Calculated properties

With DFT (PBEsol), we obtain for CoPt₅ in Cmmm a computed band gap of 0.0 eV.
Calculations on CN in Pnnm (external pressure of 4 GPa) with DFT (PBEsol) yield a computed band gap of 3.8 eV.